Calculated properties

Calculations on the band of the umbrella of CH3 bonded to Hf (one mode per cell) at the reacting site after the step O-H* + Hf(MeCp)2Me(OMe) → O-Hf(MeCp)2Me* + MeOH on SiO2(101) (α-cristobalite, 4.9 single silanols/nm²) (cell covering 1.6 square nanometres) with GGA-PBEsol (remark: not checked against measurements; the product may have lower forms) yield a surface-normal component of the infrared intensity per cell of 0.1 km/mol.